First-principles data

tetragonal potassium dihydrogen arsenate by r²SCAN, harmonic => lowest optical phonon at Γ (negative if imaginary) by r2SCAN -743 cm⁻¹, highest phonon at Γ without the LO shift by r2SCAN 1377 cm⁻¹, lowest phonon among the waves that double the cell (negative if imaginary) by r2SCAN -766 cm⁻¹, most imaginary phonon (negative, or 0 if there is none) by r2SCAN -766 cm⁻¹, top of the phonon spectrum by r2SCAN 1390 cm⁻¹
Na$_7$Fe$_2$O$_2$Cl$_9$ [Immm] by r²SCAN+U+rVV10 => density 2.65 g/cm³, energy above competing phases 59 meV/atom
cubic cobalt(II) oxide [Fm-3m] by r²SCAN+U => shear modulus 80 GPa, Young's modulus 210 GPa; vs observed: shear modulus 71.3 GPa (cubic, single crystal, 298 K, Hill average from single-crystal moduli), Young's modulus 170 GPa
Si$_3$O$_4$BrCl$_3$ [C2] by r2SCAN meta-GGA => volume 29.3 Å³ per atom
CsPbSb [Imm2] by HSE06 hybrid DFT => calculated least direct gap 0.90 eV
SnSb$_2$Te$_4$ [R-3m] by DFT (PBE) => magnetic moment 0.00 μB per atom
MnMo$_2$O$_7$ [P-6m2] by r2SCAN meta-GGA => volume 21.5 Å³ per atom
SrZnSn [P6$_3$/mmc] by r2SCAN meta-GGA => volume 28.2 Å³ per atom